Formula & Symmetry & Case & Method & Remark & Result & measured \\
\hline
CsCl-type iron rhodium & - & - & PBEsol & - & a-axis lattice constant 2.963 Å; calculated density 10.13 g/cm^3; nearest-neighbor distance averaged over all atoms 2.566 Å; minimum distance between any two atoms 2.566 Å & a = 2.983 Å (CsCl type) \\
ordered ZnS0.5Se0.5 & P3m1 & aluminum dopant on a zinc site (Al_Zn) (site 3 of 6), 16.7% Al & vdW-DF-cx & - & calculated widest band gap in the vicinity of the Fermi level 1.139 eV; calculated HOMO-LUMO gap 0.000 eV & - \\
ordered Ga0.4Al0.6P0.6As0.4 & Imm2 & (100) slab, 7.9 Å film & LDA & - & E_vac − E_CBM 4.28 eV & - \\
sodium iron trifluoride (NaFeF3) & Cmcm & (110) slab, 12.1 Å film & PBE & doubtful: differences from other cells or methods may come from unequal k-meshes, smearings or other settings & maximum atom-resolved spin moment 3.412 Bohr magnetons & - \\
BaSr3F8 & Pm-3m & - & PBE & - & effective mass of electrons 0.52 mₑ & - \\
ZrTiN2 & P4/mmm & neutral Zr-on-Ti antisite, under +1.5% of biaxial strain in the (001) plane, 32-atom cell, from the pure elements & PBEsol & - & formation energy -0.41 eV & - \\
D019 MoRh3 & P6_3/mmc & (0001) slab, 4.4 Å film & PBE & - & DOS near EF (about ±0.2 eV) 1.390 states/eV per atom & - \\
HfNi2Sb & P6_3/mmc & - & PBE & - & calculated band gap 0.00 eV & - \\
Zr2PdNiSn2 & R3m & - & PBEsol & - & calculated widest band gap in the vicinity of the Fermi level 0.418 eV; calculated HOMO-LUMO gap 0.418 eV & - \\
ordered Ge0.5Si0.5C & R3m & (11-20) slab, 7.9 Å film & PET-MAD-S 1.6 (machine-learned potential) & - & surface energy σ 2.04 J m⁻² & - \\
Na4MgTe2Cl2 & I4/mmm & - & LDA & without LO-TO splitting & ω_max(Γ) 309 cm-1 & - \\
CuAl3 & R-3m & (11-20) slab, 8.5 Å film & LDA & doubtful: it includes the strain energy of another functional's geometry & surface energy σ 1.15 J m⁻² & - \\